First-principles data

compound  space group  system  method  remark  result
AlIn5P3As3  P3m1, trigonal  -  DFT-r2SCAN  without LO-TO splitting  top zone-centre optical mode 367 cm-1
GaBP2  R3m, rhombohedral  ε_[1-100] = +1.5%, uniaxial  r²SCAN+D3(BJ)  -  V/N 16 Å³ per atom
SnCoCl2F4  P-1, triclinic  -  DFT-r2SCAN  doubtful: it relaxed to a cell whose proportions differ from the given one's by over 8%  heat of formation -2.0 eV per atom
Pt2Ta  Cmcm, orthorhombic  applied [001]–[100] shear of +1.5%  DFT-HSE06  -  lowest ω_opt(Γ) (< 0 if imaginary) 49.31 cm-1
HgCd4SeTe4  R3m  -0.75% biaxial strain in the (0001) plane  DFT-r2SCAN  -  a-axis lattice constant 4.549 Å; lattice parameter c 56.37 Å; volumetric mass density 6.114 g cm⁻³; nearest-neighbor distance averaged over all atoms 2.775 Å; distance from tellurium to the closest atom in its first coordination shell 2.813 Å; longest Te bond length in the first coordination shell 2.842 Å
Ga2Pb2O5  Ima2, orthorhombic  -  DFT-PBEsol  -  volumetric mass density 8.620 g cm⁻³; nearest-neighbor distance averaged over all atoms 2.035 Å; a-axis lattice constant 14.85 Å; unit-cell edge length b 5.810 Å; lattice parameter c 5.661 Å; mean Pb–neighbor distance (7 nearest neighbors) 2.602 Å
CsGeSbI6  P312, trigonal  P = 3 GPa  PBE0  without LO-TO splitting  top zone-centre optical mode 176 cm-1
sanmartinite (WZnO4)  -  ε_[001] = -2.4%, uniaxial  DD-r²SCANH  -  calculated bandgap energy 5.0 eV
VAuO3  Cm, monoclinic  -  AK13  -  direction-averaged hole mass mh (harmonic mean) 1.213 m0
InAgMg2Se4  I-42m, tetragonal  P = 2 GPa  DFT-PBEsol  -  V/N 26 Å³ per atom
Ag2CuAl6  P-3m1  -  PET-OMAD-S (machine-learned potential)  without LO-TO splitting  top zone-centre optical mode 282 cm-1
Mg3CdSe3Te  R3m, rhombohedral  -  DFT-PBEsol  -  direction-averaged hole mass mh (harmonic mean) 0.401 m0; modulus of rigidity (Hill average) 14.09 GPa; modulus of elasticity (Hill average) 38.29 GPa; C11 67.90 GPa; C12 35.44 GPa